Computed values

## V5MoCr4 (#123)
r²SCAN results
modulus of rigidity: 64.7 GPa
Young's modulus of elasticity: 169 GPa
lateral contraction ratio ν: 0.31
crystal density: 7.09 g/cm^3
bulk modulus (K): 145 GPa
AU: 1.0

## NaZr2(PO4)3 (R-3c)
r²SCAN results
Vzz at the Na nucleus: -0.72 ×10²¹ V/m²
Na quadrupolar asymmetry parameter ηQ: 0.00
Na quadrupolar coupling magnitude: 1.81 MHz
highest zero-field quadrupole resonance frequency of the Na nuclei: 0.905 MHz
Vzz at the Zr nucleus: -1.26 ×10²¹ V/m²
Zr quadrupolar asymmetry parameter ηQ: 0.00